DFT results

## tetragonal Co$_{4}$Zn (space group I4/m, tetragonal), P = 4 GPa
GGA-PBEsol results
D(E) averaged from about 0.2 eV below to about 0.2 eV above E$_{F}$: 1.125 states/eV per atom
spin polarization near the Fermi level: -65.34 %
largest local magnetic moment (spin contribution): 1.515 Bohr magnetons